Calculated properties

At the r2SCAN meta-GGA level, monoclinic AgHfO(PO4) [C2/c, #15] (T = 300 K) shows a frequency below which heat is carried (50%) of 111 cm-1 and a frequency below which heat is carried (90%) of 625 cm-1.
At the r2SCAN meta-GGA level, calcium ferrite-type MgAl2O4 [Pnma] shows a specific heat at 300 K of 0.847 J/(g K).